| Crystal | Space group | Case | Theory | Remark | Result |
|---|---|---|---|---|---|
| YF3(010) | - | ligand transfer F* + TiCl4 → Cl* + TiFCl3, which hands Cl to a top Y atom (originally bonded to 8 F), surface area of 1.66 nm² per cell | RPBE//r²SCAN+rVV10 | r2SCAN+rVV10 missed its lab check on barriers; a higher saddle may lie on the way; a lower path may exist; a more strongly bound state lies off this path; the saddle may be that of another motion | effective activation energy Ea,eff (largest uphill climb from any state to a later one, desorption included) 0.76 eV |
| initially bare hexagonal La2O3(0001), after replacing 5.8 O per nm² by 2 Br each | - | 1.20 nm² cell | rev-vdW-DF2//r²SCAN+rVV10 | a rebuilt layer, which a real surface needn't reach | vacuum level shift relative to the unmodified surface, referenced to the electrostatic potential deep in the slab 1.45 eV |
| near-interface Si dangling bond with three O back-bonds at SiO2/Si-strained Si0.75Ge0.25(110) | - | 4.3 Å into the amorphous SiO2 from interface 2, total charge 0, reaction: Si• + HCl → Si-Cl + H | LC-ωPBE | one path at one site in one model; an end point may not be fully relaxed; not checked against measurements | EIS relative to neutral DB + HCl(g) 0.76 eV; final-state energy relative to the isolated neutral dangling bond and gas-phase HCl -0.15 eV; energy of the separated products relative to the separated reactants -0.21 eV |
| reduced-density amorphous InGaZnO4 (ρ = 4.75 g cm⁻³) | - | O atom (of a hydroxyl; neighbours Ga at 1.87 Å (which has 4 O), In at 2.21 Å (6 O); H at 0.964 Å; 0.96 Å from the defect) at interstitial H (charge +1; as a hydroxyl; nearest metals Ga at 2.4 Å, In at 2.7 Å, Ga at 3.3 Å, Zn at 3.5 Å and Ga at 3.7 Å) | r²SCAN with half a core hole | such values missed their lab check; a learned potential made the glass | shift in the O K-edge absorption threshold with respect to the same atom without the defect 2.63 eV; O K-edge XANES centroid shift (same atom, with defect minus without) 1.62 eV |
| Si3≡Si• dangling bond near the HfSiO4/Si(001) interface | - | 0.6 Å into the Si from interface 1, the upper (001) face of Si against HfSiO4, total charge +1, reaction: Si-H + H in a bond of the channel → bare Si + H2 | r²SCAN + transition-state theory with a kT/h prefactor | one path at one site in one model; the H2 is bound to the site; the reactants have a lower arrangement; the same calculation in HSE06 missed its lab check | common logarithm of the forward rate coefficient in s⁻¹, with zero-point correction, at 125 °C 4.2; common logarithm of the forward rate coefficient in s⁻¹, with zero-point correction, at 400 °C 8.0 |
| amorphous In-Ga-O with In:Ga = 2:1 | - | In atom (bonded to 5 O; 3.87 Å from the defect) at an O vacancy holding two H (charge 0; as two H on metals; the missing O was bonded to 4 In; nearest metals In at 2.2 Å, In at 2.2 Å, In at 2.3 Å, In at 2.4 Å and Ga at 3.7 Å) | LAK on r²SCAN geometries | such values missed their lab check, which had only other elements; a learned potential made the glass | ¹¹⁵In nuclear quadrupole coupling constant (C_Q) -136 MHz |
| Ga vacancy near the interface of coherently strained Al0.25Ga0.75N on GaN(0001) | - | 1.0 Å into Al0.25Ga0.75N from interface 2, N-face GaN (000-1) / Al0.25Ga0.75N, 4-fold N coordination | r²SCAN | one site in one model; a metastable level in HSE06; the defect moves or rebonds away from this site; not converged with the cell's size; the same calculation in HSE06 missed its lab check | (+3/+2) charge transition level above the VBM of GaN 0.41 eV |
| H2O2-mediated Ga-N cleavage of cluster GaF2(H2O)-NHGa(OH)2(H2O) (modelling GaN) in aqueous solution, O-O bond kept | - | microsolvated by 3 extra waters, 1 mol/L etchant, metal binds the entering ligand first | ωB97M-V/C-PCM//B3LYP-D4 | this method missed its lab check; the metal has fewer neighbors than in many solids, so may react far more easily than its film; the metal may hold too few waters; ωB97M-V's barriers on metals are below measured ones; forms with a further bridge, which can be much lower, were left out | activation free energy at 25 °C (largest rise from the reactants or any earlier minimum) 73.5 kJ mol⁻¹; log10 k (Eyring, per bond, k in s⁻¹, 25 °C, 1 M etchant) -0.1 |
| cleavage of CH3NH2* into CH2NH2* and H* on Al/Cu-terminated η2-CuAl(001) (setting with b shortest and a longest) | - | - | harmonic transition-state theory on rev-vdW-DF2 | this method missed its lab check on barriers | lg(k_fwd/s⁻¹) at 200 °C -2.1; lg(k_fwd/s⁻¹) at 300 °C 0.3; lg(k_fwd/s⁻¹) at 400 °C 2.1; log10 of the backward rate constant in site⁻¹ s⁻¹ at 300 °C and unit coverages -0.5; log10 of the reactive sticking coefficient at 300 °C -5.0 |
| α-aluminum(III) oxide | - | F dopant on an O site complexed with a Mg dopant on an Al site, charge -1, spin 1/2, about C1 symmetry, nucleus: F with 1 Al at 1.73 Å and 1 Mg at 1.94 Å, part of the defect, 2.62 Å from the atom with the most spin | DD-PBE0 on HSE06 geometries | this charge is never the stable one | a_iso(¹⁹F) 1758 MHz; axial component b of the fluorine-19 hyperfine interaction (A∥ = a_iso + 2b) 144 MHz; atomic spin population (Voronoi partitioning) 0.166 electrons |
| reaction Zr(C2H5)Cp2Cl* + H* → ZrCp2Cl* + C2H6* on Al-terminated D023-ZrAl3(110) | - | - | harmonic transition-state theory on RPBE//rev-vdW-DF2 | a lower minimum lies just before the saddle | log10 k_fwd (s⁻¹ per site, unit coverages) at 200 °C 0.7; log10 k_fwd (s⁻¹ per site, unit coverages) at 300 °C 2.6; log10 k_fwd (s⁻¹ per site, unit coverages) at 400 °C 4.0 |
| diamond cubic elemental silicon | - | In at a substitutional site complexed with Se at a substitutional site, charge 0, spin 1/2, about C3v symmetry, nucleus: Si with 4 Si at 2.35 to 2.36 Å, 5.82 Å from the atom with the most spin, mean of 3 alike | HSE06 | probably depends on the cell's size | atomic spin population (Voronoi partitioning) 0.004 electrons; spin-up minus spin-down s occupation in the atom's PAW sphere 0.002 electrons; p contribution to the site's PAW-sphere spin magnetisation 0.001 electrons |
| reaction Ir(C2H4)2(acac)* → Ir(C2H4)2* + acac* on Ir(211) precovered with 2.2 Si per nm² | - | 1.82 nm² cell, acac: acetylacetonate | RPBE//rev-vdW-DF2 | the clean surface's value is doubtful; it binds differently on the clean surface | transition-state destabilisation relative to the clean surface, both energies referenced to the gas (positive = less stable) 0.16 eV |
| GaN(0001) with 0.75 ML Cl (three per four top-layer Ga atoms) | - | one impact of a neutral 15 eV Ar atom, normal-incidence trajectory aimed 0.1 Å off the highest atom (Cl), 0.13 Å from Cl at height 2.1 Å above the top and 0.40 Å from top-level Ga, slab at 0 K | r²SCAN molecular dynamics | one trajectory, not a mean | Ar projectile depth at deepest penetration (from the topmost host atom, positive downward) -3.47 Å; distance of closest approach between the projectile and any Cl atom 1.78 Å |
| a 6-atom Fe cluster on monolayer MoTe2 | - | unreacted with the surface | PBEsol | the same calculation in r2SCAN+rVV10 missed its lab check; a larger cell may hold a lower, longer shape; the flat form isn't level | energy change on going from the flat-lying to the heaped or upright form -0.71 eV |
| H2O2-mediated Sn–O bond scission in the SnO2 model cluster Sn(OH)3-OSn(OH)3 in water without cleavage of the etchant's O–O bond | - | microsolvated by 3 extra waters, 1 mol/L etchant, metal binds the entering ligand first | ωB97M-V/SMD//B3LYP-D4 | this method missed its lab check; the metal has fewer neighbors than in many solids, so may react far more easily than its film; the metal may hold too few waters; ωB97M-V's barriers on metals are below measured ones; forms with a further bridge, which can be much lower, were left out | ΔE‡_elec(gas) contribution to ΔG‡ (25 °C) 39.6 kJ mol⁻¹; ΔΔG‡_solv (continuum model, 25 °C) 5.1 kJ mol⁻¹; ZPE contribution to ΔG‡ at 25 °C -2.4 kJ mol⁻¹; thermal enthalpy correction to ΔG‡ (excluding ZPE) at 25 °C -0.6 kJ mol⁻¹; entropy term (-TΔS) of the free energy barrier at 25 °C -0.6 kJ mol⁻¹ |
| GeSe2 in the amorphous state | - | one triplet O2 molecule, most stable site in a single supercell, center 3.61 Å from the nearest unperturbed host atom, shortest guest–host distance d(O–Se) = 3.49 Å | r²SCAN on r²SCAN+rVV10 geometries | not checked against measurements; a learned potential made the glass; the search can miss sites where the gas takes an electron or reacts | incorporation energy E_inc (free-gas reference, negative means bound) -0.08 eV |
| a-SiO2 with 4.1 F/nm² | - | etch step (*O)SiF3 + Cl(g) → *O• + SiClF3(g) (Cl• breaking the last Si-O back bond, from the Si side; once the site has reacted with 1 HF), one Si at the site coordinated before the step to F at 1.56, 1.56 and 1.57 Å and O at 1.60 Å, 1.45 nm² simulation cell | HSE06-D3(BJ)//r²SCAN+rVV10 | this method missed its lab check on barriers; one patch of a glass that a learned potential made; one site of one small amorphous model; semilocal DFT tends to lower or remove radicals' barriers; the surface is metastable, as it has a lower form | activation barrier relative to the adsorbed state 1.16 eV; backward barrier from the adsorbed product state 0.06 eV; effective activation energy Ea,eff (largest uphill climb from any state to a later one, desorption included) 1.51 eV |
| amorphous oxide with a metal composition of In:Ga:Zn = 3:2:1 | - | O atom (bonded to 2 In and 2 Ga; 3.51 Å from the defect) at an O vacancy with two H 2.1 and 4.1 Å away (charge +2; as one H on metal and a hydroxyl; the missing O was bonded to 1 In and 2 Ga; the metals nearest to the vacant site are Ga at 2.4 Å, In at 2.5 Å, Ga at 2.6 Å, In at 3.2 Å and In at 3.3 Å) | r²SCAN | not checked against measurements; a learned potential made the glass; without the cell's charged background, about 0.2 eV higher per unit of positive charge; with the core hole its sign may differ | ΔEB(O 1s, initial state) with respect to the pristine-film O average 0.11 eV; initial-state O 1s core-level binding energy shift relative to the same atom in the defect-free structure 0.26 eV |
| AlN (P63mc) with Sb on 2.78% of the N sites (1.3×10²¹ cm⁻³) | - | periodic array of neutral dopants, at the undoped r2SCAN lattice, no spin-orbit coupling | r²SCAN | not checked against measurements | calculated Eg (undoped host) 4.882 eV |
| monoclinic hafnium(IV) oxide | - | Nb dopant on a Hf site complexed with a S dopant on an O site, O site (3 × Hf, 2.04–2.14 Å), q = +1 | r²SCAN | - | O Bader charge (one atom, 3.1 Å from the defect center) -1.29 e; Hf Bader charge (one atom, 3.3 Å from the defect center) 2.66 e; Hf Bader charge (one atom, 3.4 Å from the defect center) 2.56 e; average Bader charge of 3 O atoms 3.4 Å from the defect center -1.35 e; average Bader charge of 2 O atoms 3.8 Å from the defect center -1.29 e; Hf Bader charge (one atom, 4.3 Å from the defect center) 2.66 e |
| scandium trialuminide (Al3Sc) | Pm-3m, #221 | L1_2 phase, under uniaxial tensile stress along [221] | r²SCAN | - | ε_trans along [1-10] at ε_axial = +15% -2.0 %; ε_trans along [1-10] at ε_axial = +17.5% -2.3 %; ε_trans along [1-10] at ε_axial = +20% -2.5 %; ε_trans along [1-10] at ε_axial = +22.5% -0.6 % |
| amorphous Al2O3 on an amorphous SiO2 substrate | - | Si atom (bonded to 4 O at 1.61 to 1.66 Å; bonded to the added O; 1.7 Å into the amorphous SiO2 from the interface) at interstitial O (charge -2; 0.4 Å into the amorphous SiO2 from the interface) in a stack | HSE06 ΔSCF | atoms' shifts narrowly missed their lab check; one small model of the interface; includes a wider rearrangement of the stack; atoms move off their sites; a lower structure may be missing; the frozen core made Si's shifts 12% too large in test molecules | change in the same atom's Si 2p binding energy on introducing the defect -0.80 eV |
| amorphous Ga-Zn-O with Ga:Zn = 5:1 | - | O atom (bonded to 3 Ga at 1.85 to 1.91 Å), non-defective cell, melt-quench realization 4 | HSE06 on r²SCAN geometries | such values missed their lab check; a learned potential made the glass | ¹⁷O C_Q 5.66 MHz |